formula	case	theory	remark	¹⁷O C_Q [MHz]
a-InGaZnO4	O atom (bonded to 2 In and 1 Ga; 3.24 Å from the defect) at an O vacancy (charge +2; the missing O was bonded to 2 In and 1 Ga; nearest metals In at 2.3 Å, Ga at 2.9 Å, In at 3.0 Å, Ga at 3.7 Å and Ga at 3.8 Å)	HSE06 on r2SCAN geometries	such values missed their lab check; a learned potential made the glass	4.58